DFT results

crystal  space group  system  method  remark  result
gas-phase reaction Al(N(CH3)2)2(dmap) → Al(CH3N(CH3)CH2CH(CH2)O)(N(CH3)2) + HN(CH3)2  -  dmap: 1-dimethylamino-2-propoxide  ωB97M(2)//PBE0-D3(BJ)  not checked against measurements  reaction enthalpy at 298 K 203.9 kJ/mol
bare Cu(100)  -  ordered monolayer of the phosphonic acid C12H27O3P (R-PO(OH)2 → RPO3H* + ½ H2, R = dodecyl), 4.51 molecules per nm², 2 per cell  r2SCAN+rVV10 on rev-vdW-DF2 geometries  not checked against measurements  ΔE_rxn per molecule (vs uncoated surface + gas, negative if favourable) -3.02 eV; work function of the bare surface 4.65 eV
amorphous oxide with a metal composition of In:Ga:Zn = 2:2:1  -  O atom (bonded to 3 Ga at 1.87 to 1.95 Å), quenched structure 7, no defects  r2SCAN with semicore states  such values missed their lab check; a learned potential made the glass  ¹⁷O quadrupole coupling C_Q (eQV_zz/h) 6.48 MHz
methylated amorphous SiO2 with 2.8 × 10¹⁴ Si-CH3/cm² and 1.4 × 10¹⁴ OH/cm² (SiOCH model)  -  inhibitor layer of 1,2,4-triazole (bound by triazole + OH* → C2H2N3* + H2O), 1.45 nm² supercell  ωB97M-V//r2SCAN+rVV10  r2SCAN+rVV10 missed its lab check on layers' densities and losses; another form might fill its gaps; one patch of a glass that a learned potential made; the slab may have a lower form; this layer may not form  incremental reaction energy per molecule from 0 to 0.7 molecules per nm² 0.29 eV; incremental reaction energy per molecule from 0.7 to 1.4 molecules per nm² 1.47 eV
monoclinic HfZrO4  Pc  Vac(Hf)-H(i) associate, polar orthorhombic phase, Hf and Zr in alternate (001) planes, charge -3, C1 symmetry, atom: the defect's H, with 1 O as neighbours  r²SCAN  -  H···O distance to the nearest acceptor that the O–H bond points toward 2.36 Å; R(O···O) to the nearest acceptor faced by the O–H group 2.75 Å; O-H···O angle to the nearest acceptor that the O-H bond points toward 103 degrees
a free-standing (011) film of 12 cation layers cut from polar orthorhombic (Pca21) ZrO2  -  polar axis c, with 1 × (F⁻ added on the positive face and O replaced by F on the negative face) per 38 Å² cell  r2SCAN on r2SCAN+rVV10 geometries  not checked against measurements  surface energy σ (mean of both faces, relative to the crystal and free HF and H2O at 0 K) 0.9 J m⁻²; relative energy (references: monoclinic P21/c bulk, free HF and free H2O, 0 K) 226.5 meV per cation; ΔE_bulk of the parent phase relative to the m-phase (P21/c) 50.0 meV per cation; E_vac at the face with positive polarisation charge referenced to E_vac at the face with negative polarisation charge 2.09 eV
a-Si3N4 with 4.3 NH2/nm² and 4.3 NH/nm²  -  reaction N-H* + MoOF4 → N-MoOF3* + HF at a full inhibitor layer of acetic acid (bound by AcOH + NH2* → C2H3O2* + NH3; 4.3 per nm²), 1.16 nm² supercell  r2SCAN+rVV10  not checked against measurements; its edge-sharing tetrahedra may be unusually reactive; one patch of a glass that a learned potential made; the slab has a lower form  reaction energy from the separated reactants to the adsorbed products -0.72 eV; reaction energy to the fully separated products, referenced to the separated reactants -0.07 eV
SrTiO3 (amorphous)  -  reaction Ti-O + H2O → Ti-OH + H-O of one molecule with one Ti-O bond, at one 1.8 Å bond picked for a low transition state, with the attacked Ti bonded to 5 O, and the leaving O to 1 Ti and 3 Sr at angles of 100°, 100° and 106° to the bond, in the product  r2SCAN+rVV10  a learned potential made the glass; other bonds change too; the attacked bond doesn't fully break  partial charge of the attacked titanium from Bader analysis 2.31 e; Bader effective charge of the departing O atom -1.33 e; atoms-in-molecules (AIM) net charge of the molecule's oxygen -1.34 e; QTAIM charge of the transferred H atom 0.59 e
2×1-reconstructed Si(100) slab with both atoms of every dimer singly H-terminated  -  surface Si atom (bonded to H and 3 Si; 1.3 Å below the adsorbate-free surface's top heavy atom) beside reacted NF3 (split into FN (on Si) and 2 × F (on Si)), at a coverage of 0.85/nm²  HSE06 ΔSCF on r2SCAN+rVV10 geometries  other products may be lower  Si 2p3/2 binding energy (referenced to the vacuum level of the adsorbate-free surface, calibrated to one measured line) 103.71 eV; silicon 2p3/2 core-electron binding energy shift (ΔCEBE) from the same level in the substrate -0.20 eV
bare (110) face of molybdenum  -  bis(ethylcyclopentadienyl)ruthenium adsorbed, 1.12 nm² supercell  r2SCAN+rVV10  the adsorbed molecule has a nearly broken bond  shortest distance from the molecule's Ru to the surface's Mo 2.55 Å; shortest distance from the molecule's C to the surface's Mo 2.07 Å; shortest distance from the molecule's H to the surface's Mo 1.93 Å; maximum relative elongation of the molecule's Ru–C bonds on adsorption 91 %; q_Bader of the adsorbed molecule -2.13 e
hexagonal LaZnSn  P6_3/mmc  crystal structure from r2SCAN  r2SCAN with spin–orbit coupling  -  ρλ along the a axis at constant λ 73.2 ×10⁻¹⁶ Ω m²; ρλ along the c axis at constant λ 121 ×10⁻¹⁶ Ω m²; ρλ (constant λ, from direction-averaged σ) 84.4 ×10⁻¹⁶ Ω m²
cuprite Cu2O  -  Cl(O), charge +1, atom: O with 4 Cu at 1.83 to 1.84 Å, 3.6 Å from the defect  HSE06 ΔSCF on r2SCAN geometries  such values missed their lab check  O 1s binding energy shift with respect to the pristine bulk 0.60 eV